The reaction Si-H + H2S → Si-SH + H2 of one molecule with one Si-H bond in hydrogenated amorphous silicon carbonitride (SiCN:H) with 39% H (modelled as Si36N22C28H54) (at one 1.5 Å bond picked as typical, with the attacked Si bonded to 1 H, 1 N and 2 C, and the leaving H to 1 Si, in the product) was studied in r²SCAN+rVV10 (remark: the glass is a bond-switching model), where its distance from the attacked Si to the molecule's S equals 2.18 Å.